Computed values

According to r²SCAN, TaC [Fm-3m] (in tension along [100], other stresses relaxed) has a distance between the Ta-C neighbours that the load stretches most (at 0% tensile strain) of 2.231 Å, a distance between the Ta-C neighbours that the load stretches most (at 1% tensile strain) of 2.253 Å, a distance between the Ta-C neighbours that the load stretches most (at 2.5% tensile strain) of 2.287 Å and a distance between the Ta-C neighbours that the load stretches most (at 5% tensile strain) of 2.342 Å.